Ag2AlGaSTe3 in P1 by r2SCAN meta-GGA => hole effective mass (harmonic mean over directions) 0.294 m_0
CdHg₃Se₂Te₂ in Cmm2 by TASK (remark: doubtful: the gap is so narrow that the bands may be inverted) => hole effective mass (harmonic mean over directions) 0.069 m_0
ZrTeSe4 in C2/m, -1.5% biaxial strain in the (100) plane by v2-sregTM => hole effective mass (harmonic mean over directions) 0.222 m_0
K₂PdHg₂Cl₈ in C2/m by r2SCAN meta-GGA (remark: doubtful) => hole effective mass (harmonic mean over directions) 4.164 m_0
Mg₂Be₄Se₃Te₃ in P3m1, on the lattice of Cd2Be4Se3Te3 by rSCAN => hole effective mass (harmonic mean over directions) 0.476 m_0
CO2 in P42/mnm, at 2 GPa by rVV10 (remark: doubtful: two programs disagree under rVV10) => hole effective mass (harmonic mean over directions) 2.358 m_0
KPH in P1, -1.5% uniaxial strain along [100] by TASK (remark: doubtful) => hole effective mass (harmonic mean over directions) 1.999 m_0
C₁₃H₁₆Ru in P2₁2₁2₁, at 8 GPa by r²SCAN+D3(BJ) (remark: doubtful) => hole effective mass (harmonic mean over directions) 4.820 m_0
C₁₂H₉NOS₂ in P2₁/c, at 2 GPa by SCAN+rVV10 => hole effective mass (harmonic mean over directions) 1.450 m_0
Ga₄Al₃As₇ in C2, C2 order with 62% unlike pairs by DFT-LDA => hole effective mass (harmonic mean over directions) 0.150 m_0
C2ZnN2Se2 in P21/c by DFT-LDA => hole effective mass (harmonic mean over directions) 1.418 m_0
Sr₃Ga₃Ge₂TaO₁₄ in P321, +1% biaxial strain in the (0001) plane by HSE06 hybrid DFT (remark: doubtful) => hole effective mass (harmonic mean over directions) 3.041 m_0
C₁₆H₁₁BrO in P2₁/c by r²SCAN+D3(BJ) => hole effective mass (harmonic mean over directions) 4.615 m_0
BaCuBiS3 in P21/m, +0.75% uniaxial strain along [010] by r2SCAN meta-GGA (remark: doubtful) => hole effective mass (harmonic mean over directions) 1.673 m_0
ZnAg₂SiTe₃S in P1 by TASK => hole effective mass (harmonic mean over directions) 0.312 m_0
CsTiSe₂ in C2/c, -2% biaxial strain in the (100) plane by HSE06 hybrid DFT (remark: doubtful) => hole effective mass (harmonic mean over directions) 4.291 m_0
HfSi₃C₄ in P-43m, Imm2 order with 50% unlike pairs by AK13 => hole effective mass (harmonic mean over directions) 0.885 m_0, median photon energy hν for optical transitions 6.211 eV
InGa₆N₇ in R3m, -1% uniaxial strain along [1-100] by r2SCAN meta-GGA => hole effective mass (harmonic mean over directions) 0.599 m_0, E(ε) − E(0) 1.031 meV atom⁻¹, σ (uniaxial, tension positive) -2.589 GPa
4H-SiC by r2SCAN meta-GGA => hole effective mass (harmonic mean over directions) 0.599 m_0 [expt.: hole mass = 1 m_e (4H, density-of-states)]
KNiO₆I in P312, +2.4% uniaxial strain along [0001] by SCAN (remark: doubtful) => hole effective mass (harmonic mean over directions) 4.892 m_0
C₄O₂Se₄ in P2₁/c, +1.5% biaxial strain in the (010) plane by r²SCAN+D4 => hole effective mass (harmonic mean over directions) 3.335 m_0, E(ε) − E(0) 0.973 meV atom⁻¹, ⟨σ∥⟩ (tension positive) 0.500 GPa
C₁₂H₄Cl₄S₄ in P2₁/c, at 2 GPa by rVV10 (remark: doubtful) => hole effective mass (harmonic mean over directions) 4.954 m_0
Sr2CdZnO2Se2 in P3m1 by SCAN+rVV10 => hole effective mass (harmonic mean over directions) 0.469 m_0
CsRbCaFeH₆ in P3m1 by optB88-vdW (remark: doubtful) => hole effective mass (harmonic mean over directions) 6.824 m_0
AuCN in R3m by rVV10 => hole effective mass (harmonic mean over directions) 1.332 m_0, single-crystal elastic constant C11 20.52 GPa, single-crystal elastic constant C12 8.47 GPa, single-crystal elastic constant C13 9.34 GPa, single-crystal elastic constant C33 628.1 GPa
BiSb₃SeTe₅, nanosheet, +4% uniaxial strain in its plane, at right angles to a shortest lattice vector by DFT (PBEsol) => hole effective mass (harmonic mean over directions) 0.338 m_0, E(ε) − E(0) 8.376 meV atom⁻¹, σ2D (uniaxial, tensile positive) 2.136 N/m
MgAsP in Pna21 by r2SCAN meta-GGA => hole effective mass (harmonic mean over directions) 0.918 m_0
PbO in P4/nmm by revTPSS => hole effective mass (harmonic mean over directions) 1.929 m_0
K₂NaAg₃C₆ in C2/m by mBJ => hole effective mass (harmonic mean over directions) 1.469 m_0
C₈H₁₀P₂ in P2₁/c, at 1 GPa by HSE06+D3(BJ) (remark: doubtful) => hole effective mass (harmonic mean over directions) 2.768 m_0
Al₆Se₅S in P3m1 by r²SCAN+D3(BJ) => hole effective mass (harmonic mean over directions) 0.530 m_0
KNaPH in P3m1 by r²SCAN+D3(BJ) => hole effective mass (harmonic mean over directions) 1.069 m_0